First-principles data

thortveitite-type In$_{2}$Si$_{2}$O$_{7}$, Se substituting for In, substitution level 1/6; DD-r2SCANH; calculated E$_{LUMO}$ − E$_{HOMO}$ 3.873 eV; total spin moment m$_{s}$ of the cell 1 μB; maximum local spin moment 0.386 μB
Ba$_{6}$PtS$_{5}$ (C2/m, no. 12); DFT (PBEsol); calculated band-gap energy 2.5 eV
V$_{5}$S$_{4}$ (I4/m, no. 87); rev-vdW-DF2; DOS near E$_{F}$ (about ±0.4 eV) 0.654 states/eV per atom
Ta$_{4}$AlB$_{10}$ (P6/mmm, no. 191); DFT-LDA (remark: doubtful: it includes the strain energy of another functional's geometry); formation energy per atom -0.6 eV atom⁻¹
Mn$_{3}$Fe$_{6}$Si$_{2}$Ge (Immm, no. 71); DFT (PBEsol); magnetization M 0.8 μB/atom
Na$_{3}$Pt$_{10}$Si$_{5}$ (R32, no. 155), Au substituting for Pt (site 1 of 3), substitution level 1/20; PET-OMat-S (machine-learned potential); substitution energy E$_{sub}$ 0.4 eV
NiZnAs (F-43m), In substituting for Zn, 1 in 8; MACE-MPA-0 (machine-learned potential); substitution energy E$_{sub}$ 0.5 eV
RuIr$_{3}$ (P4/mmm, no. 123); AM05; DOS near E$_{F}$ (about ±0.4 eV) 0.926 states/eV per atom
Sn2SiSe2S2 (Cm); DFT (PBEsol); cell volume per atom 27 Å³/atom
InGa2As2Sb (Cm), neutral H interstitial, 36-atom cell, from the pure elements; r2SCAN+D3(BJ)-ATM; ΔE$_{f}$ 1.6 eV
LaIrAl$_{6}$ (P4/mmm, no. 123), Ge substituting for Al (9-fold site), substitution level 1/24; DFT (PBEsol); DOS near E$_{F}$ (about ±0.4 eV) 0.328 states/eV per atom
(110)-oriented ZrAuZn$_{2}$ surface (Fm$\bar{3}$m, no. 225), 6.7 Å slab; TM; calculated band-gap energy 0.0 eV
Nb$_{2}$CSSe, neutral Se vacancy defect in a sheet, 35 atoms per supercell; r2SCAN meta-GGA; DOS near E$_{F}$ (about ±0.4 eV) 0.291 states/eV per atom
TiSn$_{4}$S$_{2}$Se$_{8}$ (P3m1, no. 156); r2SCAN0; calculated width of the largest electronic gap close to E$_{F}$ 1.640 eV; calculated E$_{LUMO}$ − E$_{HOMO}$ 1.640 eV
CaHf3N4 (P63/mmc), neutral Hf interstitial, 48-atom cell, from the pure elements; DFT (PBEsol); ΔE$_{f}$ 6.8 eV
Ba3SiS5 (P-43m); HSE06 hybrid DFT; median of the energy distribution of optical transitions 7.584 eV
CoPt$_{3}$, (111)-oriented film, t ≈ 11 Å, outermost Co atoms replaced with Zn; HSE06 hybrid DFT; calculated band-gap energy 0.0 eV
Tl$_{2}$Cr$_{2}$PbO$_{8}$ (R$\bar{3}$m, no. 166), Co substituting for Cr, substitution level 1/4; DFT (PBEsol); substitution energy E$_{sub}$ 6.0 eV
In$_{4}$P$_{2}$AsSb (Amm2, no. 38); DFT (PBEsol); formation energy per atom -0.1 eV atom⁻¹
Hf$_{3}$Zr$_{2}$S$_{5}$Se$_{5}$ (Cm, no. 8), 2D form, 1L; PET-OMAD-S+D3(BJ) (machine-learned potential); energy of cleavage 0.7 J/m^2
Zr$_{2}$C (R$\bar{3}$m, no. 166); HSE06 hybrid DFT; DOS near E$_{F}$ (about ±0.2 eV) 0.452 states/eV per atom; average v$_{F}$ 4.719 10⁵ m/s
Sc$_{6}$GeS$_{5}$ (C2/m, no. 12), Se substituting for S (site 3 of 3), substitution level 1/20; BEEF-vdW (remark: doubtful: it includes the strain energy of another functional's geometry); substitution energy E$_{sub}$ 0.7 eV
GeSi$_{8}$C (Cm, no. 8), neutral Si-on-Ge antisite defect, vs. pure elements, 60 atoms/cell; DFT (PBEsol); ΔE$_{f}$ -0.1 eV
Pb$_{3}$Zn$_{2}$S$_{2}$Te$_{3}$ (Cm, no. 8); r2SCAN+rVV10; directionally averaged hole effective mass (harmonic mean) 0.542 mₑ